{"compound": "yttrium scandium gallium nitride (Y6ScGaN8)", "space_group": "R-3m", "system": "neutral nitrogen vacancy (site 4 of 4), 48-atom host supercell", "method": "mBEEF", "calculated maximum gap around the Fermi energy [eV]": 0.690, "calculated HOMO-LUMO gap [eV]": 0.000}
{"compound": "Ti7Cr6", "space_group": "R-3m", "system": "(10-11) surface, 4.1 Å film", "method": "DFT-HSE06", "vacuum work function [eV]": 3.44}
{"compound": "HfZrBiSb", "space_group": "P-3m1", "system": "(11-20) surface, 4.1 Å film", "method": "DFT (LDA)", "remark": "doubtful: it includes the strain energy of another functional's geometry", "E_surf [J/m^2]": 1.05}
{"compound": "RhNiCu2 intermetallic", "space_group": "R-3m", "method": "DFT-r2SCAN", "N(E) within ~0.4 eV of EF [states/eV per atom]": 0.974, "spin polarization ratio near the Fermi energy [%]": -37.87, "largest on-site spin moment [μ_B]": 0.532}